DFT results

Crystal & Space group & Case & Method & Remark & Total magnetization of the cell [Bohr magnetons] & Largest local spin magnetic moment μ$_{spin}$ [Bohr magnetons] \\
\hline
orthorhombic NiF$_{2}$ & Cmmm, #65 & Fe replacing Ni ($\mathrm{Fe_{Ni}}$), 1 of 8 replaced & PBEsol & doubtful: it relaxed to a cell whose proportions differ from the given one's by over 8% & 2.145 & 3.695 \\
Co2FeSi & Fm-3m & Pd substituting for Si, 1 in 8 & PBEsol & - & 41.53 & 2.741 \\
tetragonal Ca$_{2}$GeSiN$_{4}$ & I$\bar{4}$, #82 & Ga replacing Si ($\mathrm{Ga_{Si}}$), 1 of 4 replaced & SOGGA & doubtful: the moment doesn't fit the electron count, so bands are partly filled on this k-mesh & 0.851 & 0.094 \\
Hf2ZrSnSe8 & P3m1 & Bi substituting for Sn, 1 in 4 & rVV10 & doubtful: the moment doesn't fit the electron count, so bands are partly filled on this k-mesh & 0.507 & 0.047 \\
monoclinic BeV$_{2}$O$_{6}$ & C2, #5 & N replacing O ($\mathrm{N_{O}}$) (site 3 of 3), 4.17% N substitution & r2SCAN+D3(BJ) & - & 1 & 0.668 \\
monoclinic Be$_{2}$ZnTe$_{3}$ & Cc, #9 & neutral Be monovacancy ($\mathrm{V_{Be}}$) (site 2 of 2), 36-atom supercell & PBEsol & doubtful: the moment doesn't fit the electron count, so bands are partly filled on this k-mesh & 0.505 & 0.046 \\
Cs3Rb2CuSb2 & R-3m & neutral Cs vacancy (next to 4 Cs, 3 Cu, 4 Rb and 3 Sb), 32-atom cell & r2SCAN+rVV10 & - & 1 & 0.050 \\
orthorhombic MgCu$_{2}$SiS$_{4}$ & Pmn2$_{1}$, #31 & Re replacing Si ($\mathrm{Re_{Si}}$), 1 of 4 replaced & PBEsol & - & 1 & 0.445 \\